one Ga atom on suspended single-layer 1H-MoS₂ with a vacancy cluster of one Mo plus three nearest-neighbour S atoms, cut from the top face (activated state for permeation through the membrane) was studied in r²SCAN+rVV10, where its shortest gallium–sulfur distance equals 2.75 Å.